## amorphous HfO2 between Pt(111) electrodes, Hf atom (bonded to 7 O at 2.06 to 2.27 Å; 5.5 Å into the amorphous HfO2 from the electrode's outer plane) in a stack
r2SCAN meta-GGA results
remark: one small model of the interface; the stack has a lower, rebuilt form
Bader charge of Hf (ground state): 2.73 e
gain of electrons on the atom with a core hole (in the bands within about 1 eV of the Fermi level): 0.01

## monoclinic HfO2 [P2_1/c, No. 14], complex formed by carbon incorporated on the oxygen sublattice and a vacancy on the oxygen sublattice (C(O)–V(O)), O site (3 × Hf, 2.04–2.14 Å) + O site (4 × Hf, 2.14–2.25 Å), q = 0
r2SCAN meta-GGA results
Bader charge of Hf (one atom 5.0 Å from the defect's centre): 2.65 e
Bader charge of O (one atom 5.1 Å from the defect's centre): -1.34 e

## TiN(001)/a-HfO2/TiN(001) MIM structure, Hf atom (bonded to 6 O at 2.05 to 2.13 Å; 5.4 Å into the amorphous HfO2 from the electrode's outer plane) in a stack
r2SCAN meta-GGA results
remark: one small model of the interface; the stack has a lower, rebuilt form
Bader charge of Hf (ground state): 2.69 e

## α-cristobalite SiO2(101) with 4.9 Q³ silanols/nm², Hf atom (in ClH2HfO2; bonded to 2 O and Cl, and to 2 O of the surface) of the adsorbed product of the step O-HfCl2(OH)* + H2O → O-HfCl(OH)2* + HCl (earlier: HfCl4 binds at O-H and loses Cl as HCl, then H2O replaces the grafted group's Cl with OH, releasing HCl), surface coverage 0.61 nm⁻²
r²SCAN on r²SCAN+rVV10 geometries results
remark: the product may have lower forms
Bader charge of Hf (ground state): 2.58 e
Bader charge of Hf (with the core hole, counting its charge): 2.74 e
adsorbate's gain of Bader electrons with the core hole (which overstates the charge transfer): 0.31

## Cu [Fm-3m, No. 225], Hf substituting for Cu at the (111) coherent twin boundary
r2SCAN meta-GGA results
Bader charge of Hf (on the site nearest the fault plane): 1.56 e
distance from Hf to its nearest atom (on the site nearest the fault plane): 2.61 Å
Bader charge of Hf (far from the fault): 1.55 e
distance from Hf to its nearest atom (far from the fault): 2.608 Å
relaxation volume (far from the fault): 10.8 Å³

## hafnium zirconium oxide (HfZrO4) [Pc, No. 7], interstitial oxygen (O(i)), polar orthorhombic phase, Hf and Zr in alternate (001) planes, charge -2, atom: Hf with 8 O at 2.06 to 2.32 Å, 2.1 Å from the defect
r2SCAN meta-GGA results
Bader charge of Hf (ground state): 2.64 e
change in the Bader charge of Hf (from the perfect crystal): -0.02 e

## Si0.5Ge0.5(100)-2×1 with 1 ML of H (one on every dimer atom), Hf atom (bonded to 4 Cl and H) of intact adsorbed HfCl4, surface coverage 0.82 nm⁻²
r²SCAN on r²SCAN+rVV10 geometries results
remark: one random arrangement of the alloy
Bader charge of Hf (ground state): 2.31 e

## one Hf atom on a perfect, vacancy-free 1T-HfS2 ML sheet (freestanding), adsorbed state, relaxed
r²SCAN+rVV10 results
Bader charge of Hf: 1.54 e
Hirshfeld moment of Hf: 0.72 μB
net spin moment: 2 μB
shortest Hf-S distance: 2.38 Å
shortest Hf-Hf distance: 3.14 Å

## pristine (-111) facet of m-ZrO2, Hf atom (in Cl2Hf; bonded to 2 Cl, and to 3 O of the surface) of the adsorbed product of the step HfCl3* → HfCl2* + Cl* (earlier: HfCl4 dissociates at its bond to Cl), surface coverage 0.75 nm⁻²
r²SCAN on r²SCAN+rVV10 geometries results
remark: the product may have lower forms
Bader charge of Hf (ground state): 2.46 e
Bader charge of Hf (with the core hole, counting its charge): 2.54 e
adsorbate's gain of Bader electrons with the core hole (which overstates the charge transfer): 0.56

## Ta [Im-3m, No. 229], Ta-site Hf at the energy barrier top for 1/2[1-11] shear on (110)
r2SCAN meta-GGA results
Bader charge of Hf (on the site nearest the fault plane): 0.87 e
distance from Hf to its nearest atom (on the site nearest the fault plane): 2.903 Å
Bader charge of Hf (far from the fault): 0.94 e
distance from Hf to its nearest atom (far from the fault): 2.92 Å
relaxation volume (far from the fault): 3.4 Å³

## Si(100)(2×1) with 0.5 ML OH and 0.5 ML H paired on each dimer, with OH confined to one side of the row, Hf atom (bonded to 4 Br, and to O of the surface) of intact adsorbed HfBr4, surface coverage 0.85 nm⁻²
r²SCAN on r²SCAN+rVV10 geometries results
Bader charge of Hf (ground state): 2.25 e

## Ru(0001)/a-HfO2/Ru(0001), Hf atom (bonded to 7 O at 2.01 to 2.30 Å; 5.2 Å into the amorphous HfO2 from the electrode's outer plane) in a stack
r2SCAN meta-GGA results
remark: one small model of the interface; the stack has a lower, rebuilt form
Bader charge of Hf (ground state): 2.64 e
gain of electrons on the atom with a core hole (in the bands within about 1 eV of the Fermi level): 0.24